wurtzite mercury telluride (P6_3mc), +1.5% biaxial strain in the (11-20) plane
functional: PBEsol
energy difference ΔE with respect to the unstrained lattice: 2.893 meV/atom
direction-averaged in-plane stress σ_ip (positive for tension): 0.888 GPa

antiperovskite Fe3AlC
functional: r²SCAN
net spin moment: 1.05 Bohr magnetons per atom

Ca3SnI8 (P3m1)
functional: rev-vdW-DF2
V/N: 40.3 Å^3/atom

WMoCo3Ru3 (P-6m2), at 20 GPa
functional: PBE
unit-cell edge length a: 5.235 Å
c: 4.137 Å
ρ: 12.85 g/cm³
average nearest-neighbor distance: 2.549 Å
shortest Mo–neighbor distance in the first coordination shell: 2.552 Å
longest Mo–X distance (X = first-shell neighbor): 2.618 Å

Nd6Ni13Al4 (Im-3m)
functional: PBE
V/N: 16.7 Å^3/atom

Rb2WCl6 (Fm-3m)
functional: RPBE
electronic DOS in a window of about ±0.2 eV centered on the Fermi energy: 1.353 states/eV per atom

BeCd2S2Se (P3m1)
functional: PBE
single-crystal elastic constant C33: 125.2 GPa
single-crystal elastic constant C44: 14.58 GPa
polycrystalline Poisson's ratio ν (Hill average): 0.390
polycrystalline P-wave velocity: 4.009 km/s
polycrystalline transverse sound velocity: 1.701 km/s
Debye temperature from elastic constants: 200.9 K

PbZnSe2 (P-6m2)
functional: HSE06
calculated energy band gap: 0.47 eV

1T-niobium diselenide (P-3m1), -1% biaxial strain in the (0001) plane
functional: PBE+D3(BJ)
unit-cell edge length a: 3.390 Å
c: 6.136 Å
ρ: 6.822 g/cm³
average nearest-neighbor distance: 2.591 Å
shortest Se–neighbor distance in the first coordination shell: 2.591 Å
longest Se–X distance (X = first-shell neighbor): 2.591 Å
measured: unstrained NbSe2 (1T, P-3m1): a = 3.53, c = 6.29 Å; unstrained NbSe2 (hexagonal, P63/mmc): density 6.3 g/cm³ (298 K)

ordered Ge0.5Si2.5N4 (Pm), -1.5% biaxial strain in the (001) plane
functional: PBE
longest Si–X distance (X = first-shell neighbor): 1.764 Å
perpendicular strain ε_⊥ along the (001) normal: 1.072 %

Mg4Se3Te (P3m1), +1.6% uniaxial strain along [1-100]
functional: PBEsol
average lateral strain: -0.583 %

ZrCo6Ge3Si3 (P-6m2)
functional: r²SCAN
unit-cell edge length a: 4.948 Å
c: 7.551 Å
ρ: 7.746 g/cm³
average nearest-neighbor distance: 2.374 Å

ZrV (Cmmm)
functional: LDA
remark: doubtful
V/N: 16.7 Å^3/atom

CaPb5SnGeO2 (Amm2)
functional: PBEsol
electronic DOS in a window of about ±0.2 eV centered on the Fermi energy: 0.290 states/eV per atom

Mg2PI (R3m)
functional: PET-OMat-S+D3(BJ) (machine-learned potential)
bulk modulus: 28 GPa

Re2Ag (Cmmm)
functional: r²SCAN
ρ: 17.48 g/cm³
average nearest-neighbor distance: 2.696 Å
unit-cell edge length a: 3.912 Å
b-axis length: 11.55 Å
c: 4.039 Å
average distance from the Re site to its first coordination shell: 2.809 Å

Cs2HfCl6 (Fm-3m), +3% biaxial strain in the (110) plane, other dimensions held
functional: PET-OMat-S+D3(BJ) (machine-learned potential)
energy difference ΔE with respect to the unstrained lattice: 4.289 meV/atom
direction-averaged in-plane stress σ_ip (positive for tension): 0.668 GPa

Ti2MoS4Se2, nanosheet, on the lattice of W2MoS4Se2
functional: PBEsol
average nearest-neighbor distance: 2.402 Å
distance between the outermost atomic planes: 3.379 Å
Ti-site bond length averaged over the 6 nearest neighbours: 2.427 Å

AuCuSn2 (P-3m1), -3.6% uniaxial strain along [0001]
functional: PBEsol
remark: without LO-TO splitting
highest optical phonon frequency at Γ: 255 1/cm

K5AgS3 (P-62m)
functional: PBE
remark: doubtful: it includes the strain energy of another functional's geometry
formation energy per atom: -0.82 eV atom⁻¹

RuRhAl2 (Fm-3m)
functional: MACE-MPA-0 (machine-learned potential)
V/N: 13.5 Å^3/atom

ordered Hf0.25Zr0.75O2 (P-42m), +2% biaxial strain in the (001) plane
functional: GW (G₀W₀@PBE)
calculated energy band gap: 5.23 eV

Au2GaAlS4 (I-4)
functional: MACE-MPA-0 (machine-learned potential)
V/N: 21.5 Å^3/atom

ZnSnO2 (P21/m)
functional: HSE06@PBE
calculated energy band gap: 2.06 eV